According to r²SCAN+rVV10, the (102) surface plane of SbAsS3 in Pnma, No. 62 has a γ_surf of 0.26 J/m2.
At the r2SCAN level, the (110) surface plane of ZrTe in I4_1md, No. 109 shows a γ_surf of 1.12 J/m2.